Computed values

Within Boltzmann equation in r2SCAN, with Zn's mass set to 36.6, ZnAl2O4 spinel [Fd-3m] (temperature: 300, mass of: Zn, mass: 36.6) is found to have a mean lattice thermal conductivity at 300 K by the Boltzmann equation in r2SCAN, with one element's mass changed of 34.86 W/(m K), a lattice thermal conductivity in its best direction at 300 K by the Boltzmann equation in r2SCAN, with one element's mass changed of 34.86 W/(m K), a lattice thermal conductivity in its worst direction at 300 K by the Boltzmann equation in r2SCAN, with one element's mass changed of 34.86 W/(m K), a ratio of the best direction's lattice thermal conductivity to the worst's at 300 K by the Boltzmann equation in r2SCAN, with one element's mass changed of 1.00, a mean lattice thermal conductivity with one isotope of each element at 300 K by the Boltzmann equation in r2SCAN, with one element's mass changed of 35.42 W/(m K) and a mean width of the phonons, as a share of their frequency, at 300 K by the Boltzmann equation in r2SCAN, with one element's mass changed of 0.80 %.